Calculated properties

Within hybrid DFT (HSE06), silver incorporated on the zinc sublattice in wurtzite zinc oxide [P63mc] (charge +1, spin 1, about Cs symmetry, nucleus: Zn with 4 O at 1.95 to 2.03 Å, 3.24 Å from the atom with the most spin) (remark: the isotropic part lacks core polarization) is found to have an isotropic part of the zinc-67 hyperfine coupling of -5.51 MHz and a ⁶⁷Zn anisotropic hyperfine constant b (A∥ = a + 2b) of 0.52 MHz.